formula	symmetry	system	theory	remark	result
ZnInAlS4	I-4	-	HSE06	-	bulk modulus K 42 GPa
SrLaAuGa	F-43m	-	LDA	-	N(E) within ~0.2 eV of E$_{F}$ 0.686 states/eV per atom; mean Fermi velocity ⟨v$_{F}$⟩ 4.764 10⁵ m/s
SnGe2SiO8	P-4	-	PBEsol	doubtful	orientationally averaged effective hole mass (harmonic average) 4.330 m_e
Na$_{2}$Hf$_{2}$O$_{5}$	C2/m	-0.75% uniaxial strain along [100]	r2SCAN	-	longest center-to-vertex distance in the O coordination polyhedron 2.614 Å
Ti$_{4}$TaV$_{3}$C$_{4}$	R3m	-	r2SCAN+SOC	-	N(E) within ~0.4 eV of E$_{F}$ 0.747 states/eV per atom
InAlTe$_{3}$	Cc	-	rMS-RPBEl	-	volume per atom 36.8 Å^3/atom
K$_{2}$CdSnS$_{4}$	I-42m	-	TASK	-	orientationally averaged effective hole mass (harmonic average) 1.266 m_e
BaMgInSn$_{2}$	I-4m2	-	HSE06	without LO-TO splitting	highest Γ-point phonon frequency 200 cm-1
LaTaAs$_{2}$	R-3m	on the lattice of LaHfAs2	optB88-vdW	-	computed energy band gap 0.00 eV
NbZnCu$_{4}$	F-43m	-	PET-OMat-S (machine-learned potential)	-	volume per atom 13.4 Å^3/atom
Ba$_{2}$HgO$_{2}$Br$_{2}$	C2/m	-	SevenNet-l3i5+D3(BJ) (machine-learned potential)	-	E$_{f}$ -2.11 eV/atom
Ti$_{2}$MoSi$_{2}$	C2/m	-	PBEsol	without LO-TO splitting	highest Γ-point phonon frequency 402 cm-1